1. AuCa$_{2}$Ge$_{3}$ (No. 69): r2SCAN Bader partial charge averaged over Ca sites 1.43 e, Bader partial charge averaged over Au sites -1.11 e, Bader partial charge averaged over Ge sites -0.59 e
2. In$_{2}$K$_{2}$Te$_{3}$ (No. 12): r2SCAN+rVV10 Bader partial charge averaged over K sites 0.80 e, Bader partial charge averaged over In sites 0.60 e, Bader partial charge averaged over Te sites -0.93 e